{"compound": "Fe3Co3Pt2Ni2", "space_group": "Pm, monoclinic", "method": "mBEEF", "DOS within ~0.2 eV of EF [states/eV per atom]": 0.564, "spin polarisation near the Fermi level [%]": -56.58, "maximum local spin moment [μB]": 3.012}